{"compound": "unsupported 6-cation-layer (001) slab cleaved from ferroelectric o-HfO2 (Pca21)", "system": "c-axis polarization, per 26 Å² cell: 1 extra F⁻ on the positive side, 1 extra H⁺ on the negative side", "method": "one-shot HSE06 on r²SCAN+rVV10 orbitals and geometries", "remark": "not checked against measurements", "specific surface energy (mean of both faces, relative to the crystal and free HF at 0 K) [J/m2]": 1.20, "excess energy over the bulk monoclinic (P21/c) polymorph and free HF molecules at 0 K [meV per cation]": 398.5, "parent bulk phase energy with the monoclinic (P21/c) bulk set to zero [meV per cation]": 71.9}
{"compound": "freestanding Hf0.5Zr0.5O2 membrane with (001) faces and 8 cation layers, derived from the monoclinic P21/c polymorph", "system": "alternately stacked hafnium and zirconium planes, uncoated", "method": "LDA on r²SCAN+rVV10 geometries", "remark": "not checked against measurements", "specific surface energy (mean of both faces) [J/m2]": 1.91, "E_rel (reference: bulk monoclinic P21/c) [meV per cation]": 396.3, "parent bulk phase energy with the monoclinic (P21/c) bulk set to zero [meV per cation]": 0.3, "magnitude of the vacuum-level step across the film [eV]": 0.15}
{"compound": "freestanding ZrO2 membrane with (110) faces and 3 cation layers, derived from the monoclinic P21/c polymorph", "system": "before adsorption", "method": "r²SCAN on r²SCAN+rVV10 geometries", "remark": "not checked against measurements", "specific surface energy (mean of both faces) [J/m2]": 1.80, "E_rel (reference: bulk monoclinic P21/c) [meV per cation]": 1443.7, "magnitude of the vacuum-level step across the film [eV]": 0.10}